First-principles data

Compound, Symmetry, System, Functional, Remark, Result
rock-salt LaTe, -, DFT-r2SCAN optimised crystal structure, r2SCAN, "without dispersion, so weakly bound layers or chains may lie too far apart", areal ballistic conductance for transport normal to the (001) plane 0.500 ×10¹⁵ S/m²; areal ballistic conductance for transport normal to the (110) plane 0.538 ×10¹⁵ S/m²; areal ballistic conductance for transport normal to the (111) plane 0.553 ×10¹⁵ S/m²
rhombohedral BaCu4As2, "R-3m, no. 166", DFT-r2SCAN optimised crystal structure, PBEsol, -, areal ballistic conductance for transport normal to the (0001) plane 0.237 ×10¹⁵ S/m²; areal ballistic conductance for transport normal to the (10-10) plane 0.321 ×10¹⁵ S/m²; areal ballistic conductance for transport normal to the (11-20) plane 0.320 ×10¹⁵ S/m²; areal ballistic conductance for transport normal to the (10-11) plane 0.324 ×10¹⁵ S/m²
cubic Mg4Ir7As6, "Im-3m, no. 229", DFT-r2SCAN optimised crystal structure, r²SCAN with spin–orbit coupling, -, areal ballistic conductance for transport normal to the (001) plane 0.207 ×10¹⁵ S/m²; areal ballistic conductance for transport normal to the (110) plane 0.230 ×10¹⁵ S/m²; areal ballistic conductance for transport normal to the (111) plane 0.243 ×10¹⁵ S/m²
ZrBe2, P6/mmm, -, LAK, not checked against measurements; the lattice has imaginary phonons at 295 K in one or more functionals, "areal ballistic conductance for transport normal to the (0001) plane 0.927 ×10¹⁵ S/m²; areal ballistic conductance for transport normal to the (10-10) plane 0.666 ×10¹⁵ S/m²; areal ballistic conductance for transport normal to the (11-20) plane 0.681 ×10¹⁵ S/m²; areal ballistic conductance for transport normal to the (10-11) plane 0.842 ×10¹⁵ S/m²; ballistic conductance per area, mean over all planes 0.781 ×10¹⁵ S/m²"
cubic CsAuCl3, -, DFT-r2SCAN optimised crystal structure, LAK, "without dispersion, so weakly bound layers or chains may lie too far apart", areal ballistic conductance for transport normal to the (001) plane 0.211 ×10¹⁵ S/m²; areal ballistic conductance for transport normal to the (110) plane 0.248 ×10¹⁵ S/m²; areal ballistic conductance for transport normal to the (111) plane 0.257 ×10¹⁵ S/m²
orthorhombic NbVP, "Pnma, no. 62", "r²SCAN geometry, b < a < c setting", PBEsol, -, areal ballistic conductance for transport normal to the (001) plane 0.579 ×10¹⁵ S/m²; areal ballistic conductance for transport normal to the (100) plane 0.747 ×10¹⁵ S/m²; areal ballistic conductance for transport normal to the (010) plane 0.606 ×10¹⁵ S/m²; areal ballistic conductance for transport normal to the (110) plane 0.648 ×10¹⁵ S/m²; areal ballistic conductance for transport normal to the (101) plane 0.686 ×10¹⁵ S/m²; areal ballistic conductance for transport normal to the (011) plane 0.602 ×10¹⁵ S/m²
L12 LaPb3, Pm-3m, r2SCAN structure, r²SCAN with spin–orbit coupling, -, areal ballistic conductance for transport normal to the (001) plane 0.584 ×10¹⁵ S/m²; areal ballistic conductance for transport normal to the (110) plane 0.572 ×10¹⁵ S/m²; areal ballistic conductance for transport normal to the (111) plane 0.566 ×10¹⁵ S/m²
CaZn2Al2, I4/mmm, r2SCAN structure, PBEsol, -, areal ballistic conductance for transport normal to the (001) plane 0.586 ×10¹⁵ S/m²; areal ballistic conductance for transport normal to the (100) plane 0.640 ×10¹⁵ S/m²; areal ballistic conductance for transport normal to the (110) plane 0.647 ×10¹⁵ S/m²; areal ballistic conductance for transport normal to the (101) plane 0.666 ×10¹⁵ S/m²; areal ballistic conductance for transport normal to the (111) plane 0.654 ×10¹⁵ S/m²
SrAu3Ge, P4/nmm, r2SCAN structure, r²SCAN with spin–orbit coupling, -, areal ballistic conductance for transport normal to the (001) plane 0.503 ×10¹⁵ S/m²; areal ballistic conductance for transport normal to the (100) plane 0.442 ×10¹⁵ S/m²; areal ballistic conductance for transport normal to the (110) plane 0.399 ×10¹⁵ S/m²; areal ballistic conductance for transport normal to the (101) plane 0.521 ×10¹⁵ S/m²; areal ballistic conductance for transport normal to the (111) plane 0.491 ×10¹⁵ S/m²
cubic BaPt4Ge12, "Im-3, no. 204", DFT-r2SCAN optimised crystal structure, PBEsol, -, areal ballistic conductance for transport normal to the (001) plane 0.382 ×10¹⁵ S/m²; areal ballistic conductance for transport normal to the (110) plane 0.387 ×10¹⁵ S/m²; areal ballistic conductance for transport normal to the (111) plane 0.389 ×10¹⁵ S/m²
α-Pt2Si, -, DFT-r2SCAN optimised crystal structure, LAK, -, areal ballistic conductance for transport normal to the (001) plane 0.976 ×10¹⁵ S/m²; areal ballistic conductance for transport normal to the (100) plane 0.498 ×10¹⁵ S/m²; areal ballistic conductance for transport normal to the (110) plane 0.541 ×10¹⁵ S/m²; areal ballistic conductance for transport normal to the (101) plane 0.694 ×10¹⁵ S/m²; areal ballistic conductance for transport normal to the (111) plane 0.625 ×10¹⁵ S/m²
tetragonal HfSiSe, "P4/nmm, no. 129", DFT-r2SCAN optimised crystal structure, PBEsol, -, areal ballistic conductance for transport normal to the (001) plane 0.0825 ×10¹⁵ S/m²; areal ballistic conductance for transport normal to the (100) plane 0.302 ×10¹⁵ S/m²; areal ballistic conductance for transport normal to the (110) plane 0.274 ×10¹⁵ S/m²; areal ballistic conductance for transport normal to the (101) plane 0.286 ×10¹⁵ S/m²; areal ballistic conductance for transport normal to the (111) plane 0.267 ×10¹⁵ S/m²
NaSi6, Cmcm, "r2SCAN structure, axes a < b < c", r2SCAN, -, areal ballistic conductance for transport normal to the (001) plane 0.276 ×10¹⁵ S/m²; areal ballistic conductance for transport normal to the (100) plane 0.453 ×10¹⁵ S/m²; areal ballistic conductance for transport normal to the (010) plane 0.170 ×10¹⁵ S/m²; areal ballistic conductance for transport normal to the (110) plane 0.432 ×10¹⁵ S/m²; areal ballistic conductance for transport normal to the (101) plane 0.444 ×10¹⁵ S/m²; areal ballistic conductance for transport normal to the (011) plane 0.212 ×10¹⁵ S/m²
Cu3Au-type TiIr3, -, DFT-r2SCAN optimised crystal structure, r2SCAN, -, areal ballistic conductance for transport normal to the (001) plane 0.955 ×10¹⁵ S/m²; areal ballistic conductance for transport normal to the (110) plane 0.912 ×10¹⁵ S/m²; areal ballistic conductance for transport normal to the (111) plane 0.928 ×10¹⁵ S/m²
orthorhombic Y3Cu4Sn4, "Immm, no. 71", "structure optimized with r2SCAN, axes chosen so that c > b > a", r²SCAN with spin–orbit coupling, -, areal ballistic conductance for transport normal to the (111) plane 0.257 ×10¹⁵ S/m²
hexagonal YPdZn, "P-62m, no. 189", DFT-r2SCAN optimised crystal structure, PBEsol, -, areal ballistic conductance for transport normal to the (0001) plane 0.654 ×10¹⁵ S/m²; areal ballistic conductance for transport normal to the (10-10) plane 0.422 ×10¹⁵ S/m²; areal ballistic conductance for transport normal to the (11-20) plane 0.416 ×10¹⁵ S/m²; areal ballistic conductance for transport normal to the (10-11) plane 0.639 ×10¹⁵ S/m²
orthorhombic NbPd2, "Immm, no. 71", -, RPBE, not checked against measurements, areal ballistic conductance for transport normal to the (001) plane 0.570 ×10¹⁵ S/m²; areal ballistic conductance for transport normal to the (100) plane 1.02 ×10¹⁵ S/m²; areal ballistic conductance for transport normal to the (010) plane 0.890 ×10¹⁵ S/m²; areal ballistic conductance for transport normal to the (110) plane 0.991 ×10¹⁵ S/m²; areal ballistic conductance for transport normal to the (101) plane 1.00 ×10¹⁵ S/m²; areal ballistic conductance for transport normal to the (011) plane 0.842 ×10¹⁵ S/m²
tetragonal Pd5AlI2, "I4/mmm, no. 139", DFT-r2SCAN optimised crystal structure, HSE06, "without dispersion, so weakly bound layers or chains may lie too far apart", areal ballistic conductance for transport normal to the (001) plane 0.0573 ×10¹⁵ S/m²; areal ballistic conductance for transport normal to the (100) plane 0.182 ×10¹⁵ S/m²; areal ballistic conductance for transport normal to the (110) plane 0.233 ×10¹⁵ S/m²; areal ballistic conductance for transport normal to the (101) plane 0.180 ×10¹⁵ S/m²; areal ballistic conductance for transport normal to the (111) plane 0.231 ×10¹⁵ S/m²
tetragonal Pt5AgP, "P4/mmm, no. 123", DFT-r2SCAN optimised crystal structure, r2SCAN, the lattice has imaginary phonons at 295 K in one or more functionals, areal ballistic conductance for transport normal to the (001) plane 0.818 ×10¹⁵ S/m²; areal ballistic conductance for transport normal to the (100) plane 0.826 ×10¹⁵ S/m²; areal ballistic conductance for transport normal to the (110) plane 0.822 ×10¹⁵ S/m²; areal ballistic conductance for transport normal to the (101) plane 0.840 ×10¹⁵ S/m²; areal ballistic conductance for transport normal to the (111) plane 0.819 ×10¹⁵ S/m²
cubic ZrP, -, DFT-r2SCAN optimised crystal structure, r²SCAN with spin–orbit coupling, -, areal ballistic conductance for transport normal to the (001) plane 0.698 ×10¹⁵ S/m²; areal ballistic conductance for transport normal to the (110) plane 0.795 ×10¹⁵ S/m²; areal ballistic conductance for transport normal to the (111) plane 0.837 ×10¹⁵ S/m²
orthorhombic Ta5B6, "Cmmm, no. 65", "geometry optimized at the r²SCAN level, axis convention a < c < b", PBEsol, -, areal ballistic conductance for transport normal to the (111) plane 0.581 ×10¹⁵ S/m²
orthorhombic Rb5Cd2Tl11, "Amm2, no. 38", "geometry optimized at the r²SCAN level, axis convention a < c < b", r²SCAN with spin–orbit coupling, -, areal ballistic conductance for transport normal to the (111) plane 0.101 ×10¹⁵ S/m²
MnP-type PdGe, Pnma, "r2SCAN structure, axes b < a < c", LAK, -, areal ballistic conductance for transport normal to the (111) plane 0.520 ×10¹⁵ S/m²
hexagonal AlB2, "P6/mmm, no. 191", -, r²SCAN with spin–orbit coupling, not checked against measurements, "areal ballistic conductance for transport normal to the (0001) plane 1.02 ×10¹⁵ S/m²; areal ballistic conductance for transport normal to the (10-10) plane 0.744 ×10¹⁵ S/m²; areal ballistic conductance for transport normal to the (11-20) plane 0.708 ×10¹⁵ S/m²; areal ballistic conductance for transport normal to the (10-11) plane 0.823 ×10¹⁵ S/m²; ballistic conductance per area, mean over all planes 0.819 ×10¹⁵ S/m²"
tetragonal ScNi2Si2, "I4/mmm, no. 139", -, RPBE, not checked against measurements, "areal ballistic conductance for transport normal to the (001) plane 0.955 ×10¹⁵ S/m²; areal ballistic conductance for transport normal to the (100) plane 0.705 ×10¹⁵ S/m²; areal ballistic conductance for transport normal to the (110) plane 0.668 ×10¹⁵ S/m²; areal ballistic conductance for transport normal to the (101) plane 0.754 ×10¹⁵ S/m²; areal ballistic conductance for transport normal to the (111) plane 0.697 ×10¹⁵ S/m²; ballistic conductance per area, mean over all planes 0.798 ×10¹⁵ S/m²"
tetragonal Ta2Be, "I4/mcm, no. 140", -, r2SCAN, not checked against measurements, "areal ballistic conductance for transport normal to the (001) plane 0.720 ×10¹⁵ S/m²; areal ballistic conductance for transport normal to the (100) plane 0.547 ×10¹⁵ S/m²; areal ballistic conductance for transport normal to the (110) plane 0.569 ×10¹⁵ S/m²; areal ballistic conductance for transport normal to the (101) plane 0.685 ×10¹⁵ S/m²; areal ballistic conductance for transport normal to the (111) plane 0.664 ×10¹⁵ S/m²; ballistic conductance per area, mean over all planes 0.633 ×10¹⁵ S/m²"
WC-type MoP, -, -, r²SCAN with spin–orbit coupling, not checked against measurements, "areal ballistic conductance for transport normal to the (0001) plane 0.739 ×10¹⁵ S/m²; areal ballistic conductance for transport normal to the (10-10) plane 0.595 ×10¹⁵ S/m²; areal ballistic conductance for transport normal to the (11-20) plane 0.602 ×10¹⁵ S/m²; areal ballistic conductance for transport normal to the (10-11) plane 0.685 ×10¹⁵ S/m²; ballistic conductance per area, mean over all planes 0.659 ×10¹⁵ S/m²"
orthorhombic LaZn4, "Cmcm, no. 63", "r2SCAN cell and atomic positions, with b > a > c", r2SCAN, -, areal ballistic conductance for transport normal to the (111) plane 0.454 ×10¹⁵ S/m²
orthorhombic SrSn4, "Cmcm, no. 63", "geometry optimized at the r²SCAN level, axis convention a < c < b", LAK, -, areal ballistic conductance for transport normal to the (111) plane 0.545 ×10¹⁵ S/m²
tetragonal MgPt5P, "P4/mmm, no. 123", DFT-r2SCAN optimised crystal structure, r2SCAN, -, areal ballistic conductance for transport normal to the (001) plane 0.475 ×10¹⁵ S/m²; areal ballistic conductance for transport normal to the (100) plane 0.480 ×10¹⁵ S/m²; areal ballistic conductance for transport normal to the (110) plane 0.487 ×10¹⁵ S/m²; areal ballistic conductance for transport normal to the (101) plane 0.492 ×10¹⁵ S/m²; areal ballistic conductance for transport normal to the (111) plane 0.496 ×10¹⁵ S/m²
ZrAl3-type Pd3In, I4/mmm, r2SCAN structure, PBEsol, -, areal ballistic conductance for transport normal to the (001) plane 0.197 ×10¹⁵ S/m²; areal ballistic conductance for transport normal to the (100) plane 0.236 ×10¹⁵ S/m²; areal ballistic conductance for transport normal to the (110) plane 0.230 ×10¹⁵ S/m²; areal ballistic conductance for transport normal to the (101) plane 0.233 ×10¹⁵ S/m²; areal ballistic conductance for transport normal to the (111) plane 0.231 ×10¹⁵ S/m²
Au3Zn (R2), -, "structure relaxed with r2SCAN, axes chosen so that a > b > c", r²SCAN with spin–orbit coupling, -, areal ballistic conductance for transport normal to the (111) plane 0.385 ×10¹⁵ S/m²